First-principles data

Formula & Symmetry & Case & Theory & Work function Φ [eV] \\
\hline
LaPd3S4 & Pm-3n & (110) surface, ending in LaS2 over Pd & DFT-r2SCAN & 3.79 \\